Calculated properties

## orthorhombic MgTe [Pmmn, #59]
DFT (r2SCAN) results
lowest optical phonon at the zone centre (negative if imaginary): 29.87 cm⁻¹
mean lattice thermal conductivity at 300 K: 3.578 W/(m K)
mean lattice thermal conductivity at 300 K with a single isotope of each element: 3.675 W/(m K)

## monoclinic Rb3Ag2AuCl6 [C2/m, #12], on the lattice of K3Ag2AuCl6
rev-vdW-DF2 results
calculated band gap: 3.3 eV

## rhombohedral Mg3Ga2O6 [R3m, #160], -2.4% biaxial strain in the (0001) plane, other dimensions held
hybrid DFT (HSE06) results
calculated smallest direct gap: 4.830 eV

## Sc2Co4BCSi2 [Amm2]
r2SCAN+rVV10 results
volume: 11 Å³/atom